Simulation summary

wurtzite ZnO with Zr on 4.17% of the cation sites and compensating vacancies on 4.17% of the cation sites (stress-free, one quasi-random Zn44Zr2O48 cell, single domain) was studied in GGA-PBEsol (remark: not checked against measurements; the gap is narrow, which makes responses unsure), where its elastic constant C11 equals 177 GPa, its elastic constant C12 equals 107 GPa, its elastic constant C13 equals 94 GPa, its elastic constant C33 equals 160 GPa and its elastic constant C44 equals 33 GPa. wurtzite GaN with Mg on 8.33% of the cation sites and Si on 8.33% of the cation sites ((0001) film at +2% biaxial strain, one quasi-random Ga40Mg4Si4N48 cell, single domain) was studied in GGA-PBEsol (remark: not checked against measurements), where its elastic constant C11 equals 297 GPa, its elastic constant C12 equals 96 GPa, its elastic constant C13 equals 86 GPa, its elastic constant C33 equals 320 GPa and its elastic constant C44 equals 92 GPa. ZnO (wurtzite), Ga content 12.5% of cation sites, compensating cation vacancies 6.25% of cation sites (σ = 0, monodomain, single SQS configuration, Zn₃₉Ga₆O₄₈) was studied in HSE (remark: not checked against measurements), where its elastic constant C11 equals 186 GPa, its elastic constant C12 equals 102 GPa, its elastic constant C13 equals 85 GPa, its elastic constant C33 equals 181 GPa and its elastic constant C44 equals 42 GPa. Within HSE, Pca2₁ Hf₀.₇₅Zr₀.₂₅O₂ with 3.12% Ti on the cation sites (at zero stress, single quasirandom Hf₂₃Zr₈TiO₆₄ supercell without domain walls, tensor axes: 1 long axis, 3 along P (P = 0 in fluorite)) (remark: not checked against measurements) is found to have an elastic constant C11 of 334 GPa, an elastic constant C22 of 407 GPa, an elastic constant C33 of 400 GPa, an elastic constant C23 of 123 GPa, an elastic constant C13 of 85 GPa and an elastic constant C12 of 122 GPa. wurtzite Zn0.67Mg0.33O with Ca on 16.7% of the cation sites (stress-free, one quasi-random Zn24Mg16Ca8O48 cell, single domain) was studied in HSE (remark: not checked against measurements), where its elastic constant C11 equals 182 GPa, its elastic constant C12 equals 106 GPa, its elastic constant C13 equals 96 GPa, its elastic constant C33 equals 141 GPa and its elastic constant C44 equals 45 GPa. polar Pca2₁ HfO₂ with cation-site fractions of 6.25% Sr and 6.25% Mo (at zero stress, single quasirandom Hf₂₈Sr₂Mo₂O₆₄ supercell without domain walls, tensor axes: 1 long axis, 3 along P (P = 0 in fluorite)) was studied in DFT-LDA (remark: not checked against measurements), where its elastic constant C11 equals 369 GPa, its elastic constant C22 equals 383 GPa, its elastic constant C33 equals 365 GPa, its elastic constant C23 equals 134 GPa, its elastic constant C13 equals 122 GPa and its elastic constant C12 equals 151 GPa. (Sr, Sn)-codoped w-GaN with Sr on 16.7% and Sn on 16.7% of cation sites (σ = 0, monodomain, single SQS configuration, Ga₃₂Sr₈Sn₈N₄₈) was studied in DFT-LDA (remark: not checked against measurements; the gap is narrow, which makes responses unsure; linear only in small strains), where its elastic constant C11 equals 239 GPa, its elastic constant C12 equals 112 GPa, its elastic constant C13 equals 95 GPa, its elastic constant C33 equals 245 GPa and its elastic constant C44 equals 59 GPa. polar Pca2₁ Hf₀.₅Zr₀.₅O₂ with cation-site fractions of 3.12% Ge and 3.12% Ce (at zero stress, single quasirandom Hf₁₅Zr₁₅GeCeO₆₄ supercell without domain walls, tensor axes: 1 long axis, 3 along P (P = 0 in fluorite)) was studied in HSE (remark: not checked against measurements), where its elastic constant C11 equals 324 GPa, its elastic constant C22 equals 401 GPa, its elastic constant C33 equals 399 GPa, its elastic constant C23 equals 134 GPa, its elastic constant C13 equals 95 GPa and its elastic constant C12 equals 126 GPa.